HSE06 predicts that O-vacancy defect near the interface of an amorphous La2O3 film on amorphous SiO2 (interface 1, depth 6.0 Å into a-SiO2, 2 silicon neighbors) (remark: one site in one model; one charge is only metastable; this method missed its lab check; includes rebonding) has a vertical level above valence band of amorphous La2O3 (charge +1 to 0) of 3.66 eV, a relaxation energy after the vertical transition (charge +1 to 0) of 3.72 eV and a mass-weighted displacement ΔQ between the charge states (+1/0) of 10.2 amu^½ Å.